Computed values

| Compound | Symmetry | Case | Method | Remark | Result |
|---|---|---|---|---|---|
| YScInN3 (yttrium scandium indium nitride) | No. 156 | - | PBEsol | doubtful | directional harmonic mean hole mass ⟨1/mh*⟩⁻¹ 0.417 m0 |
| MgZn3SSeTe2 | No. 6 | - | PBEsol | - | directional harmonic mean hole mass ⟨1/mh*⟩⁻¹ 0.309 m0; formation energy referenced to the Pm phases of Mg4SSeTe2 and Zn4SSeTe2 19.42 meV/atom |
| beta-indium monoselenide | No. 194 | freestanding sheet, 1 layer | r2SCAN+D3(BJ) | - | directional harmonic mean hole mass ⟨1/mh*⟩⁻¹ 3.763 m0 |
| LuYO3 (lutetium yttrium oxide) | No. 10 | - | vdW-DF | - | directional harmonic mean hole mass ⟨1/mh*⟩⁻¹ 0.913 m0 |
| BN | Fmm2 | - | rev-vdW-DF2 | - | directional harmonic mean hole mass ⟨1/mh*⟩⁻¹ 0.927 m0 |
| CsPbCl2F | Cmmm | - | PBE | - | directional harmonic mean hole mass ⟨1/mh*⟩⁻¹ 0.282 m0 |
| ordered InSe0.5S0.5 | No. 164 | - | PBE+D3(BJ) | - | directional harmonic mean hole mass ⟨1/mh*⟩⁻¹ 0.189 m0 |
| YSc2F9 | P-3m1 | - | PBE | doubtful | directional harmonic mean hole mass ⟨1/mh*⟩⁻¹ 3.604 m0 |
| SnGeF4 | C2221 | - | PBE | - | directional harmonic mean hole mass ⟨1/mh*⟩⁻¹ 1.786 m0 |
| Mg6P3BrCl2 | No. 155 | - | PBE+D3(BJ) | - | directional harmonic mean hole mass ⟨1/mh*⟩⁻¹ 0.640 m0 |
| Sb8S6TeSe5 | No. 6 | - | r2SCAN | - | directional harmonic mean hole mass ⟨1/mh*⟩⁻¹ 1.136 m0 |
| ScIn2GaAl2N6 | No. 8 | - | PBEsol | - | directional harmonic mean hole mass ⟨1/mh*⟩⁻¹ 1.978 m0; formation energy referenced to the Cm phases of ScGa3Al2N6 and ScIn3Al2N6 1.108 meV/atom |
| Cs2Zn2B2As3PO16 | P1 | - | LDA | doubtful | directional harmonic mean hole mass ⟨1/mh*⟩⁻¹ 6.512 m0 |
| ZnSiN2 (zinc silicon nitride) | No. 156 | - | PBEsol | - | directional harmonic mean hole mass ⟨1/mh*⟩⁻¹ 0.617 m0; shear modulus (VRH average) 94.46 GPa; VRH Young's modulus 241.9 GPa; elastic stiffness constant C11 319.6 GPa; elastic stiffness constant C12 125.5 GPa |
| GeHfSiN4 | No. 11 | - | LAK | - | directional harmonic mean hole mass ⟨1/mh*⟩⁻¹ 1.660 m0 |
| YScInAlO6 | No. 146 | - | LDA | doubtful | directional harmonic mean hole mass ⟨1/mh*⟩⁻¹ 1.625 m0 |
| NaLi5CdBr8 (sodium lithium cadmium bromide) | No. 71 | - | PBE+D3(BJ) | doubtful | directional harmonic mean hole mass ⟨1/mh*⟩⁻¹ 1.311 m0 |
| PtAsF | No. 156 | - | rev-vdW-DF2 | - | directional harmonic mean hole mass ⟨1/mh*⟩⁻¹ 0.375 m0 |
| Sn4Se5S3 | Cm | sheet, 3 layers | PBE+D3(BJ) | doubtful | directional harmonic mean hole mass ⟨1/mh*⟩⁻¹ 0.507 m0 |
| Bi2Sb4Se3Te6 | C2/m | sheet, 2 layers | PBEsol+D3(BJ) | - | directional harmonic mean hole mass ⟨1/mh*⟩⁻¹ 0.246 m0 |
| KSbO3 (potassium metaantimonate) | No. 148 | - | PBE | doubtful | directional harmonic mean hole mass ⟨1/mh*⟩⁻¹ 4.299 m0 |
| BiSb3Se4Te2 | Pm | sheet, 1 layer | PBE+D3(BJ) | doubtful | directional harmonic mean hole mass ⟨1/mh*⟩⁻¹ 0.822 m0 |
| PbCdSSe | P63mc | - | r2SCAN | - | directional harmonic mean hole mass ⟨1/mh*⟩⁻¹ 1.083 m0 |
| Mg2SnSiN4 | No. 82 | - | r2SCAN | - | directional harmonic mean hole mass ⟨1/mh*⟩⁻¹ 1.095 m0 |
| MgCdZnO3 (magnesium cadmium zinc oxide) | No. 156 | - | PBE | doubtful | directional harmonic mean hole mass ⟨1/mh*⟩⁻¹ 0.473 m0 |
| Na2TaNbO6 (sodium tantalum niobium oxide) | No. 146 | - | PBE | doubtful | directional harmonic mean hole mass ⟨1/mh*⟩⁻¹ 3.266 m0 |
| KInTe2 (potassium indium telluride) | No. 140 | - | mBJ | - | directional harmonic mean hole mass ⟨1/mh*⟩⁻¹ 0.749 m0 |
| LaY2NbO7 (lanthanum yttrium niobium oxide) | No. 63 | - | PBEsol | - | directional harmonic mean hole mass ⟨1/mh*⟩⁻¹ 1.916 m0 |
| ordered Ta1.5Nb0.5O5 | No. 1 | - | PBEsol | - | directional harmonic mean hole mass ⟨1/mh*⟩⁻¹ 3.941 m0; formation energy referenced to the C2/c phases of Nb2O5 and Ta2O5 0.673 meV/atom |
| SnGe3SSe3 | R3m | - | r2SCAN+rVV10 | - | directional harmonic mean hole mass ⟨1/mh*⟩⁻¹ 0.195 m0 |
| Na2SbNbO6 | Fm-3m | - | r2SCAN | doubtful | directional harmonic mean hole mass ⟨1/mh*⟩⁻¹ 1.507 m0 |
| HfSSe | C2/m | sheet, 1 layer | r2SCAN+rVV10 | - | directional harmonic mean hole mass ⟨1/mh*⟩⁻¹ 0.225 m0 |